First-principles data

Crystal; Space group; System; Method; Result
monoclinic HfZr4TiN6; Pm, monoclinic; point defect B_N (next to 2 Ti and 4 Zr), 1 of 12 replaced; r2SCAN; density of states within about 0.4 eV of the Fermi level 0.322 states/eV per atom
tetragonal Cr12FeRu2; I4/m, tetragonal; -; PBEsol; "density of states within about 0.4 eV of the Fermi level 1.106 states/eV per atom; spin polarisation near the Fermi level 3.18 %; largest spin moment on one atom 1.284 μB; energy of mixing from Cr4Ru and Cr4Fe in the I4/m structure 0.645 meV/atom"